According to r2SCAN+rVV10 on rev-vdW-DF2 geometries, an ordered monolayer of the phosphonic acid C10H6F17O3P (R-PO(OH)2 → RPO3H* + H*, R = 1H,1H,2H,2H-perfluorodecyl, H* on a surface anion) on clean AlN(10-10) surface (remark: not checked against measurements; a small difference, which magnifies errors; at one density or more, protons moved, so the layer isn't quite the equation's product) has a reaction energy per added molecule (on going from 2.16 to 2.59 per nm², negative if favourable) of -6.2 eV and a reaction energy per added molecule (on going from 2.59 to 3.24 per nm², negative if favourable) of -9.0 eV.
At the optB88-vdW//rev-vdW-DF2 level, Al–F bond scission in AlF* to give Al* and F* on Al-terminated NiAl(100) (remark: this method puts whole depositions too far uphill) shows a reaction energy (each species adsorbed separately) of -0.29 eV.
According to rev-vdW-DF2, Ti substituting for Al at the coincidence interface of Al-terminated θ-CuAl2(001) with two sheets of graphene (one solute atom per 1.08 nm², matched at 3:20 surface cells, rotated by 15°, graphene strained by 3.5% and -0.4%) (remark: not checked against measurements; an idealized interface, with no sites tried inside the graphene) has a segregation energy from a substitutional site in bulk CuAl2 (negative if bound) (most stable site) of 0.09 eV.
According to detailed balance with unit sticking on rev-vdW-DF2, adsorbed CH3CHCH2 on Al/Ru-terminated RuAl(110) (remark: this method missed its lab check on binding energies) has a log10 of the desorption rate constant in s⁻¹ (200 °C) of 3.2, a log10 of the desorption rate constant in s⁻¹ (300 °C) of 5.6 and a log10 of the desorption rate constant in s⁻¹ (400 °C) of 7.3.
According to r2SCAN-D4/SMD//B3LYP-D4, aqueous HF2⁻ attack on the Si-H bond of Si(SiH3)(OH)2-H, a cluster model of silicon, in the presence of NH4⁺ (3 further explicit waters, etchant at 1 mol/L, its parts already together, associative path) (remark: this method missed its lab check; the change with temperature is unreliable) has a log10 of the Eyring rate per bond in s⁻¹ (80 °C, 1 mol/L of preassociated etchant) of 4.5.
At the r²SCAN level, Sr on Zr's site next to interstitial F in monoclinic ZrO2 (P21/c) (charge -3) shows a Bader charge of O (one atom 3.0 Å from the defect's centre) of -1.36 e, a Bader charge of O (one atom 3.2 Å from the defect's centre) of -1.36 e, a Bader charge of Zr (one atom 3.2 Å from the defect's centre) of 2.66 e, a Bader charge of O (mean over 2 atoms 3.4 Å from the defect's centre) of -1.33 e, a Bader charge of O (one atom 3.6 Å from the defect's centre) of -1.35 e and a Bader charge of O (one atom 3.7 Å from the defect's centre) of -1.36 e.
At the r²SCAN level, an In atom (bonded to 6 O; 2.81 Å from the defect) at an O vacancy with one H 3.8 Å away (charge -1; as H on metal; the missing O was bonded to 3 In and 1 Zn; the metals nearest to the vacant site are Zn at 1.8 Å, In at 1.8 Å, In at 2.2 Å, Zn at 2.9 Å and In at 3.2 Å) in a-InZnO (In:Zn = 2:1) (remark: such values missed their lab check, which had only other elements; a learned potential made the glass; it may ionize in a larger cell; metals trap two of the electrons, and in HSE06 such forms are almost never as stable as charge +1; the sign means little, as η is near 1) shows a quadrupole coupling C_Q of ¹¹⁵In of 255 MHz and a field-gradient asymmetry η of 0.95.
According to harmonic transition-state theory on RPBE//rev-vdW-DF2, the reaction IrCl3* → IrCl2* + Cl* on Si-terminated IrSi(011) (axes b < a < c) precovered with 12.7 H per nm² (1.57 nm² cell) (remark: the barrier may be too high, as the path starts above the reactants' lowest state; no saddle, and the path may rise further; may be too fast, as any rise to the separated fragments isn't counted) has a log10 of the reaction probability per collision from the gas (300 °C, if the layer doesn't block it) of 0.0.
At the r2SCAN+rVV10//rev-vdW-DF2 level, Al(CH3CH(CH2)CH3)3 adsorbed on Al/Sc-terminated Al3Sc(111) precovered with 5.4 I per nm² (2.03 nm² cell) (remark: the same calculation in rev-vdW-DF2 missed its lab check on clean surfaces) shows an adsorption energy (negative if bound) of -0.81 eV.
At the r2SCAN ΔSCF on r2SCAN+rVV10 geometries level, an O atom (bonded to C; 5.4 Å above the adsorbate-free surface's top heavy atom) of intact adsorbed W(CO)6 on pristine (-111) facet of m-HfO2 (coverage 0.76 per nm²) (remark: its lab check passed, but had no case like this) shows a core-level O 1s binding energy (from the vacuum level of the adsorbate-free surface, calibrated to one measured line) of 537.99 eV, a core-level O 1s binding-energy shift (relative to the substrate's own line) of 2.51 eV, an initial-state part of the O 1s shift (relative to the substrate's own line) of 1.92 eV and a final-state (screening) part of the O 1s shift (relative to the substrate's own line) of 0.59 eV.
According to r²SCAN, TiSi2 (P6222) (C40 structure, in tension along [10-10], other stresses relaxed) has a transverse strain (perpendicular to the load and to [-12-10], at 1% tensile strain) of -0.1 %, a transverse strain (perpendicular to the load and to [-12-10], at 2.5% tensile strain) of -0.2 %, a transverse strain (perpendicular to the load and to [-12-10], at 5% tensile strain) of -0.4 %, a transverse strain (perpendicular to the load and to [-12-10], at 7.5% tensile strain) of -0.7 %, a transverse strain (perpendicular to the load and to [-12-10], at 10% tensile strain) of -0.9 % and a transverse strain (perpendicular to the load and to [-12-10], at 12.5% tensile strain) of -1.3 %.
At the r2SCAN-D4//ωB97X-D3(BJ) level, the gas-phase ion-pair formation e⁻ + MnCp(CO)2(OH2) → MnCp(CO)(OH2)⁻ (as loosely held pieces) + CO⁺ + e⁻ (remark: not checked against measurements; the double hybrid and the other functionals disagree) shows a thermochemical threshold energy at 0 K of 14.84 eV.
According to r2SCAN+rVV10 on rescaled rev-vdW-DF2 geometries, P in place of one Si atom 0.4 Å below the Sc-terminated ScSi(010) surface (axes c < a < b) (remark: the same calculation in rev-vdW-DF2 missed its lab check on pure metals) has a substitution energy (P taken from gaseous PH3 minus 3/2 H2, Si returned to solid Si) of -0.70 eV.
At the HSE06 level, O_i defect in amorphous In-Ga-Zn oxide, cation ratio In:Ga:Zn = 2:3:1 (at a site where it rests at charge 0 as a peroxide ion, with O bonded to Ga at 1.90 Å, In at 2.16 Å, and O bonded to Ga at 1.94 Å, Zn at 2.18 Å, Fermi level at the conduction band minimum, against ½O2) (remark: a learned potential made the glass; not checked against measurements, and a related check on crystals missed; one site in one model; includes a lasting rearrangement of the glass) shows a formation energy (charge -2) of -1.80 eV.
At the HSE06 level, an O vacancy with added S near the interface of Al2O3 on As-terminated In0.5Ga0.5As(001) (1.0 Å into the amorphous Al2O3 from interface 1, the upper As-terminated (001) face of In0.5Ga0.5As against Al2O3) (remark: one site in one model; includes a wider rearrangement of the stack; not checked against measurements) shows a binding energy (positive if bound) relative to a free S atom (charge 0 before and after) of 4.07 eV, a binding energy (positive if bound) relative to a free S atom (Fermi level at the VBM of In0.5Ga0.5As) of 4.07 eV, a binding energy (positive if bound) relative to a free S atom (Fermi level at mid-gap of In0.5Ga0.5As) of 4.07 eV and a binding energy (positive if bound) relative to a free S atom (Fermi level at the CBM of In0.5Ga0.5As) of 4.07 eV.
At the r2SCAN molecular dynamics level, the recoil ejection of In from the surface of clean InP(110) surface (kick 25° from the outward normal at a random open azimuth to the In atom, which has 3 In-P bonds to the surface and lies 0.64 Å below the highest atom, 1.47 nm² cell at 0 K, one trajectory after a recoil of 6.631 eV) shows a kinetic energy of the In along the normal (at 162.27 fs) of 1.34 eV, a kinetic energy of the In along the normal (at 199.83 fs) of 0.92 eV and a kinetic energy of the In along the normal (at 245.75 fs) of 0.64 eV.
At the optB88-vdW//rev-vdW-DF2 level, Rh(Me-amd)(CO)2 adsorbed on Rh(111) precovered with 15.9 Zn per nm² (1.57 nm² cell, Me-amd: N,N'-dimethylacetamidinate) (remark: the same calculation in rev-vdW-DF2 missed its lab check on clean surfaces; a ligand is bound by another atom than usual) shows a change in adsorption energy from the clean surface (positive if weaker) of 2.06 eV.
According to HSE06, the Li-Mn pair (Li_i–Mn_Ga) in wurtzite GaN (P63mc) (charge +1, spin 2, about C1 symmetry, nucleus: Ga with 4 N at 1.93 to 1.99 Å, 3.06 Å from the atom with the most spin) (remark: the isotropic part lacks core polarization) has a principal ⁶⁹Ga hyperfine value (smallest in size) of 13.9 MHz, a principal ⁶⁹Ga hyperfine value (middle in size) of 14.4 MHz and a principal ⁶⁹Ga hyperfine value (largest in size) of 17.4 MHz.
At the HSE06 level, a substitutional Re impurity at the Al site in alpha-Al2O3 (R-3c) (in its lowest form at each charge) (remark: not checked against measurements) shows a relaxation volume (charge 0) of 8.5 Å³.
At the PBEsol level, polar orthorhombic (Pca21) ZrO2 with Mg on 3.12% of the cation sites, compensating vacancies on 1.56% of the O sites and uncompensated vacancies on 3.12% of the O sites (stress-free, one quasi-random Zr31MgO61 cell) (remark: not checked against measurements) shows a mean static permittivity (at fixed strain) of 28.1, a mean optical permittivity of 5.89, a static permittivity along the long axis a (at fixed strain) of 23.4, a static permittivity along b (at fixed strain) of 29.8 and a static permittivity along the polar axis c (at fixed strain) of 31.2.
According to HSE06 on r2SCAN+rVV10 geometries, Ca-doped wurtzite Zn0.67Mg0.33O with Ca on 16.7% of cation sites (stress-free, one quasi-random Zn24Mg16Ca8O48 cell, lowest unconstrained path found for polarization reversal in 48 formula units) has a theoretical band gap (at the transition state) of 3.59 eV.
At the r²SCAN level, an O atom (bonded to 3 Ga at 1.85 to 1.92 Å) (the higher in coupling of 2 such) in amorphous Ga2O3 (defect-free, quenched sample 6) (remark: such values missed their lab check; a learned potential made the glass) shows a quadrupole coupling C_Q of ¹⁷O of 6.37 MHz and a field-gradient asymmetry η of 0.24.
At the rev-vdW-DF2 level, the elementary step (CH3)2NNH2* → CH3N(CH2)NH2* + H* on the Ru(0001) surface precovered by 3.1 Me-amd nm⁻² (1.59 nm² cell, Me-amd: N,N'-dimethylacetamidinate) (remark: this method missed its lab check on clean surfaces' barriers) shows an activation barrier from the adsorbed reactant of 0.56 eV.
According to ωB97M-V/SMD//B3LYP-D4 with no outer waters, aqueous [La(H2PO4)2(H2O)7]⁺ (tricapped trigonal prismatic, singlet, ligand bound by 2 phosphoryl O, protonated at phosphoryl O ×4; ligand, in any protonation state: phosphate) has a lowest Wiberg bond order from La to the ligand's phosphoryl O of 0.32, a highest Wiberg bond order from La to the ligand's phosphoryl O of 0.34, a lowest Wiberg bond order from La to water of 0.19 and a highest Wiberg bond order from La to water of 0.25.
At the r2SCAN molecular dynamics level, one impact of a neutral 25 eV Ne atom on uncovered Mo(110) substrate (incident along the normal, aimed at a point 0.1 Å from the highest Mo atom, on a line that passes 0.10 Å from Mo at the top and 1.47 Å from Mo 2.1 Å below the top, slab at 0 K, depths below the host's highest atom, negative above it) (remark: one trajectory, not a mean) shows a kinetic energy of the slab (at 28.7 fs) of 11.40 eV, a kinetic energy of the slab (at 34.7 fs) of 8.98 eV, a kinetic energy of the slab (at 40.8 fs) of 6.61 eV, a kinetic energy of the slab (at 81.3 fs) of 3.83 eV and a kinetic energy of the slab (at 290.6 fs) of 4.36 eV.
According to r²SCAN, an O atom (bonded to 4 Zn at 1.87 to 2.16 Å) in a-GaZnO (Ga:Zn = 1:5) (defect-free, quenched sample 5) (remark: such values missed their lab check; a learned potential made the glass) has a quadrupole coupling C_Q of ¹⁷O of 2.49 MHz and a field-gradient asymmetry η of 0.67.
At the ωB97M-V//ωB97X-D3(BJ) level, the gas-phase dissociation ZrCl3(SMe)⁺ → ZrCl3 + SMe⁺ (rearranged) (remark: not checked against measurements) shows a dissociation energy at 0 K of 2.17 eV.
At the HSE06+D3(BJ)//r2SCAN+rVV10 level, Mg_6 cluster on the clean GaAs(110) surface (lowest form found, unreacted with the surface) (remark: the same calculation in r2SCAN+rVV10 missed its lab check; a larger cell may hold a lower, longer shape; the flat form isn't level) shows an energy to split into adsorbed clusters of 4 and 2 atoms of 0.98 eV.
According to ωB97X-D3(BJ), the gas-phase ligand exchange GaF3 + In(CH3)3 → Ga(CH3)F2 + In(CH3)2F has a reaction entropy at 298 K and 1 bar of 7.0 J/(mol K) and a zero-point contribution to the reaction enthalpy of 3.2 kJ/mol.
According to r2SCAN+rVV10, a Cl atom (in Cl3Hf; bonded to Hf; one of 2 alike) of reacted HfCl4 (split into Cl3Hf (on O and W) and Cl (on W)) on W(110), with half a layer of O in threefold hollows (2×1) (coverage 0.88 per nm²) (remark: other products may be lower) has a bond length Cl-Hf of 2.35 Å and a height above the adsorbate-free surface's top heavy atom of 2.3 Å.
At the ωB97M-V/C-PCM//B3LYP-D4 level, the oxidation of the Ge–Si bond in SiGe (modeled by the cluster Ge(SiH3)3-SiH3) by H2O2 combined with HCl in aqueous solution (3 further explicit waters, etchant at 1 mol/L, its parts already together, one-step oxidation) (remark: this method missed its lab check; the change with temperature is unreliable; ωB97M-V's barriers for Ge and SiGe are far above those from measured etch rates) shows a log10 of the Eyring rate per bond in s⁻¹ (80 °C, 1 mol/L of preassociated etchant) of -9.2.
At the HSE06 on r2SCAN geometries level, an O atom (bonded to 1 In and 2 Ga at 1.84 to 2.12 Å) in amorphous In-Ga oxide (In:Ga = 1:5) (defect-free, quenched sample 8) (remark: such values missed their lab check; a learned potential made the glass) shows a quadrupole coupling C_Q of ¹⁷O of 5.20 MHz.